First-principles data

According to DFT-r2SCAN, a Sc₄SeTe₄(110) slab (C2/m) (7.5 Å film) has an average nearest-neighbor distance of 2.693 angstrom, a film thickness measured between the outermost atomic centers of 7.627 angstrom and a shortest nearest-neighbor distance of 2.550 angstrom.
According to DFT-r2SCAN, the (001) surface of Sc5Co2 (C2/c) (12.6 Å film) has an average nearest-neighbor distance of 2.445 angstrom, a film thickness measured between the outermost atomic centers of 11.39 angstrom and a shortest nearest-neighbor distance of 2.290 angstrom.
At the DFT-HSE06 level, a Cl₆Fr₂InSc(110) slab (Fm3̄m) (15.4 Å film) shows an average nearest-neighbor distance of 2.766 angstrom, a film thickness measured between the outermost atomic centers of 14.65 angstrom and a shortest nearest-neighbor distance of 2.408 angstrom.
According to DFT-HSE06, a Ca₂LaO₆Sb(001) slab (P2₁/c) (12.3 Å film) has an average nearest-neighbor distance of 2.078 angstrom, a film thickness measured between the outermost atomic centers of 11.83 angstrom and a shortest nearest-neighbor distance of 1.925 angstrom.
At the DFT-HSE06 level, a B-tantalum(V) oxide(001) slab (5.4 Å film) shows an average nearest-neighbor distance of 1.821 angstrom, a film thickness measured between the outermost atomic centers of 5.277 angstrom and a shortest nearest-neighbor distance of 1.728 angstrom.
According to DFT-r2SCAN, a C₂TaZr(001) slab (P4/nmm) (9.1 Å film) has an average nearest-neighbor distance of 2.220 angstrom, a film thickness measured between the outermost atomic centers of 6.710 angstrom and a shortest nearest-neighbor distance of 2.206 angstrom.
At the DFT-r2SCAN level, the (100) surface of MoCo3 (Pmmn) (4.0 Å film) (remark: doubtful) shows an average nearest-neighbor distance of 2.420 angstrom, a film thickness measured between the outermost atomic centers of 1.996 angstrom and a shortest nearest-neighbor distance of 2.414 angstrom.
According to DFT-r2SCAN, a Ti₃W₂Zn(110) slab (P4/mmm) (6.7 Å film) has an average nearest-neighbor distance of 2.661 angstrom, a film thickness measured between the outermost atomic centers of 4.441 angstrom and a shortest nearest-neighbor distance of 2.619 angstrom.
At the DFT-PBEsol level, a Co₃Mn(0001) slab (R3̄m) (15.8 Å film) (remark: doubtful) shows an average nearest-neighbor distance of 2.407 angstrom, a film thickness measured between the outermost atomic centers of 13.77 angstrom and a shortest nearest-neighbor distance of 2.402 angstrom.
According to DFT-HSE06, a Br₅Fr₂Na₃(010) slab (C2/m) (7.0 Å film) has an average nearest-neighbor distance of 2.954 angstrom, a film thickness measured between the outermost atomic centers of 5.017 angstrom and a shortest nearest-neighbor distance of 2.739 angstrom.
At the r²SCAN+D3(BJ) level, a two-dimensional structure of Hf₃Se₄TaTe₄ (Cm) (1 layer) shows an average nearest-neighbor distance of 2.704 angstrom, a distance between the outermost atomic planes of 3.676 angstrom, a unit-cell edge length a of 3.782 angstrom and a lattice parameter b of 13.12 angstrom.
At the r²SCAN+D3(BJ) level, a two-dimensional structure of HfSTe (P2₁/m) (1 layer) shows an average nearest-neighbor distance of 2.645 angstrom, a distance between the outermost atomic planes of 3.637 angstrom, a unit-cell edge length a of 3.815 angstrom and a lattice parameter b of 6.551 angstrom.
At the DFT-r2SCAN level, an AuHfIn(112̄0) slab (P6̄m2) (11.7 Å film) shows an average nearest-neighbor distance of 2.822 angstrom, a film thickness measured between the outermost atomic centers of 10.15 angstrom and a shortest nearest-neighbor distance of 2.626 angstrom.
According to DFT-r2SCAN, the (11-20) surface of La2PTe (R3m) (12.7 Å film) has an average nearest-neighbor distance of 2.954 angstrom, a film thickness measured between the outermost atomic centers of 11.08 angstrom and a shortest nearest-neighbor distance of 2.794 angstrom.
According to DFT-r2SCAN, a MoRhTi₃(001) slab (Cmcm) (8.8 Å film) has an average nearest-neighbor distance of 2.574 angstrom, a film thickness measured between the outermost atomic centers of 6.530 angstrom and a shortest nearest-neighbor distance of 2.520 angstrom.
At the DFT-PBEsol level, a CoSe₄Ti₂(001) slab (C2/m) (10.7 Å film) shows an average nearest-neighbor distance of 2.393 angstrom, a film thickness measured between the outermost atomic centers of 10.02 angstrom and a shortest nearest-neighbor distance of 2.336 angstrom.